Simulation summary

1. MgScNi (Cmcm, orthorhombic), (001)-oriented surface, 3.8-Å-thick slab: r²SCAN density of states within about 0.2 eV of the Fermi energy 0.841 states/eV per atom